crystal  method  Poisson's ratio (Hill average)  Vickers hardness (empirical estimate) [GPa]  longitudinal speed of sound in a polycrystal [km/s]  transverse speed of sound in a polycrystal [km/s]  elastic Debye temperature [K]  observed
GaP  DFT-PBE  0.229  7.670  6.012  3.562  426.5  Poisson's ratio = 0.31 (single crystal), Knoop hardness = 9.45 GPa (25 g load, varies by ±1550 MPa with indenter orientation), longitudinal speed of sound = 6.3 km/s, transverse speed of sound = 3.75 km/s, Debye temperature = 446 K (300 K)